Simulation summary

According to GGA-PBEsol, YScMn2O6 (P-3m1) (remark: doubtful) has a spin polarization ratio near the Fermi energy of -5.30 %.
According to GGA-PBE, tetragonal ZnGeSi₂N₄ (I4̄) (under 1.5 GPa pressure) has a density of electronic states g(E) within roughly 0.2 eV on either side of the Fermi level of 0.079 states/eV per atom.
At the revPBE+D3 level, a sheet of AlN shows a m_h* (harmonic average over directions) of 1.485 m₀.
According to GGA-PBEsol, anatase-type zirconium dioxide (uniaxial [001] strain of +1%) (remark: without LO-TO splitting) has a highest Γ-point phonon frequency of 620 cm⁻¹. Experimentally, unstrained ZrO2 (monoclinic, P21/c) has a highest zone-centre phonon of 757 cm⁻¹ (highest Raman-active mode, Raman spectroscopy).
According to HSE, trigonal SiGe (P3m1) has a calculated VBM–CBM gap of 0.9 eV. In the lab, Si0.5Ge0.5 (alloy, amorphous) shows an optical gap of 1.43 eV (film, hydrogenated a-Si,Ge:H, about 50 at.% Ge, magnetron sputtered, Tauc plot).
At the PET-OMat-S (machine-learned potential) level, tetragonal LaAlSi (I4₁md) ((001) plane strained biaxially by -1%) shows a lowest Γ-point phonon frequency excluding acoustic modes (imaginary reported as negative) of 106.4 cm⁻¹.
At the HSEsol level, tetragonal KBiTi₂O₆ (P4/mmm) shows a calculated smallest direct gap of 3.687 eV. In the lab, K0.5Bi0.5TiO3 (alloy, P4mm) shows an optical gap of 3.01 eV (ceramic, direct, UV-visible).
At the GGA-PBEsol level, ZrTaNbVC4 (R3m) (+3% biaxial strain in the (0001) plane, other dimensions held) shows a calculated VBM–CBM gap of 0.0 eV.
At the r2SCAN+D3(BJ) level, tetragonal mercury(I) bromide (I4/mmm) (uniaxial [100] strain of +0.8%) (remark: doubtful) shows a m_h* (harmonic average over directions) of 0.718 m₀.
At the r²SCAN level, K2PbHfO4 (P-3m1) shows a mean atomic volume of 19 Å³ per atom.
According to GLLB-SC, trigonal CdZnS₂ (P3m1) (-3.6% [0001] uniaxial strain, lateral dimensions fixed) has a calculated smallest direct gap of 2.941 eV.
At the PBE+D2 level, BSb (P63/mmc) shows a calculated VBM–CBM gap of 0.0 eV.